Compound  Symmetry  Case  Theory  Remark  Quadrupole coupling eQVzz/h of ²⁵Mg [MHz]  Net spin on the atom (in its Voronoi cell) [electrons]
MgO  Fm-3m  Sc on Mg's site next to a vacancy of Mg, charge 0, spin 1/2, about Cs symmetry, nucleus: Mg with 6 O at 2.01 to 2.22 Å, 2.22 Å from the atom with the most spin  r2SCAN on HSE06 geometries  HSE06, which gave the structure, may spread the hole too far  4.02  0.005